First-principles data

the reaction CH3N(CH2)CHC(CH2)O* → CH2N(CH2)CHC(CH2)O* + H* on Cu(111)
functional: optB88-vdW//rev-vdW-DF2
remark: the same calculation in rev-vdW-DF2 missed its lab check
reaction barrier measured from the adsorbed reactant: 1.10 eV

dissociation of adsorbed CH₃O into adsorbed HCHO and H on Ni(111)
functional: RPBE//rev-vdW-DF2
reaction barrier measured from the adsorbed reactant: 1.00 eV

the reaction cyclo[CH(SiH)CHCHCHCH]* → (Cp)* + SiH* on Si-terminated MnP-type RhSi(011) (axes b < a < c)
functional: rev-vdW-DF2
remark: this method missed its lab check
reaction barrier measured from the adsorbed reactant: 0.65 eV

reaction Al(CH3)(Cp)* → Al(Cp)* + CH3* on Al/Rh-terminated RhAl(110)
functional: RPBE//rev-vdW-DF2
reaction barrier measured from the adsorbed reactant: 0.77 eV

the reaction SiHCl2* → SiCl2* + H* on Si/Ti-terminated C54-TiSi2(131) (axes a < b < c)
functional: optB88-vdW//rev-vdW-DF2
remark: the same calculation in rev-vdW-DF2 missed its lab check; the barrier may be too low, as DFT didn't follow the whole path
reaction barrier measured from the adsorbed reactant: 0.75 eV

CH₃NH(ad) → CH₃N(ad) + H(ad) on β-Mo₂N(001) (Mo/N-terminated)
functional: r²SCAN+rVV10//rev-vdW-DF2
remark: the same calculation in rev-vdW-DF2 missed its lab check
reaction barrier measured from the adsorbed reactant: 1.28 eV

the reaction CH3N* → CH3* + N* on Si-terminated tetragonal WSi2(112)
functional: optB88-vdW//rev-vdW-DF2
remark: the same calculation in rev-vdW-DF2 missed its lab check
reaction barrier measured from the adsorbed reactant: 1.95 eV

the reaction HCO* → CO* + H* on Rh(111)
functional: rev-vdW-DF2
remark: this method missed its lab check
reaction barrier measured from the adsorbed reactant: 0.34 eV

SiO* → O* + Si* on the Si-terminated (110) surface of Mo₅Si₃
functional: r²SCAN+rVV10//rev-vdW-DF2
remark: the same calculation in rev-vdW-DF2 missed its lab check
reaction barrier measured from the adsorbed reactant: 0.44 eV
apparent activation barrier, referenced to the gas-phase reactant: -2.18 eV

bond-breaking step that turns adsorbed AlCl₃F into adsorbed AlCl₃ plus fluorine adatom on Al/Ir-terminated IrAl(110)
functional: optB88-vdW//rev-vdW-DF2
remark: the same calculation in rev-vdW-DF2 missed its lab check; a lower path, on which other bonds change too, may exist; only an estimate, as no saddle converged
reaction barrier measured from the adsorbed reactant: 1.01 eV

Ru(101̄1): Ru(CH₂C(CH)CH₂)(CO)₃* -> Ru(CO)₃* + CH₂C(CH)CH₂*
functional: rev-vdW-DF2
remark: this method missed its lab check; only an estimate, as no saddle converged
reaction barrier measured from the adsorbed reactant: 0.44 eV

the reaction MoO(CH2CHCHCH2)* → MoO* + CH2CHCHCH2* on Mo(110)
functional: optB88-vdW//rev-vdW-DF2
remark: the same calculation in rev-vdW-DF2 missed its lab check; close to its periodic image, so may depend on the cell's size
reaction barrier measured from the adsorbed reactant: 0.94 eV